DFT results

Al4N3Sb (space group Pm) was studied in PET-OMat-S (machine-learned potential) (remark: without LO-TO splitting), where its top zone-centre optical mode equals 767 cm^-1.